Simulation summary

Compound  Symmetry  System  Method  Remark  Result
cubic calcium yttrium oxide CaY2O4  Fd-3m  -  r2SCAN+rVV10  -  electrons' distance to the next band at their edge 0.00 eV; holes' least distance to the next band, among the states near their edge 0.00 eV; hole mass in the lightest direction 1.98 mₑ; hole mass in the heaviest direction 1.98 mₑ; distance from the holes' edge to the other spin's 0.00 eV; holes' distance to the next band at their edge 0.00 eV
tetragonal ordered CuIn0.5Ga0.5Te2  I-4  -  r2SCAN+rVV10  -  shear modulus 24 GPa; Young's modulus 64 GPa
hexagonal intermetallic LiAg3Au3 (0001) surface  P6_3/m  -  DFT (r2SCAN)  -  surface energy 0.87 J/m²
Ta2NbRe  Fm-3m  (110) surface  DFT (r2SCAN)  on (110), O next to Nb and Ta, H to Nb and Re  barrier to splitting adsorbed H2O in r2SCAN 0.33 eV; transition-state energy for splitting H2O in r2SCAN -0.506 eV
Ti3NiN  Cmcm  (130) surface  DFT (r2SCAN)  -  adsorption energy of whole H2O in r2SCAN -0.93 eV
La3Pt4Zn4  Immm  (011) surface  DFT (r2SCAN)  -  work function 2.92 eV
tetragonal silver mercury aluminum sulfide AgHg2AlS4  I-42m  -  r2SCAN+rVV10, without spin-orbit coupling, averaged at 300 K, over all directions  -  mean hole mass 1.65 mₑ
rhombohedral calcium orthoborate (Ca3(BO3)2)  R-3c  V_Ca⁰ center, Ca-rich  DFT (r2SCAN)  -  defect formation energy 10.07 eV
orthorhombic yttrium tungsten nitride YWN2 (112) surface  Pnma  -  DFT (r2SCAN)  -  surface energy 1.84 J/m²
triclinic NiBe8Si7As12P4  P1  -  DFT (r2SCAN)  the magnetic order is undecided  net moment 0.04 μB per atom
smirnite (Bi2O2(TeO3))  -  vanadium-for-tellurium substitution  the study of a defect in HSE06 (with r2SCAN+rVV10's lattice and size correction)  -  defect's donor level by HSE06, below the conduction-band bottom 0.76 eV; defect's acceptor level by HSE06, above the valence-band top 3.08 eV; defect's deepest level by HSE06, from the nearer band edge 0.76 eV
rhombohedral BiAlO3  R3c  -  hybrid DFT (HSE06)  -  calculated least direct gap 4.08 eV
chalcopyrite BeSiAs2  I-42d  -  DD-r2SCANH with spin-orbit coupling  -  calculated band gap 1.69 eV
SnSbTe3  P21/m  neutral Te vacancy  r2SCAN+rVV10  -  change of the net moment by a vacancy 0.00 μB
triclinic Na4BaTi2Si10B2O30  P-1  -  hybrid DFT (HSE06)  -  calculated band gap 5.39 eV
tetragonal erbium protactinium oxide ErPaO4 (101) surface  P4/mmm  -  DFT (r2SCAN)  -  surface energy 0.98 J/m²